| Compound | Space group | Case | Theory | Result |
|---|---|---|---|---|
| (100)-oriented CaMn2Ge2 surface | I4/mmm | 5.9 Å film | PBEsol | surface formation energy 1.63 J/m² |
| HfZr2Ni3Al3 | Amm2 | - | PBE | near-Fermi-level density of states (DOS, window half-width ≈ 0.2 eV) 0.496 states/eV per atom |